DFT (PBEsol) gives a neutral V(Sn) center in Ru2InSn (P4/mmm) (32-site supercell) a density of states within about 0.4 eV of the Fermi level of 0.930 states/eV per atom.

r2SCAN+rVV10 predicts that RbCrI3 (C2/m) has a magnetic moment of 0.80 μB/atom.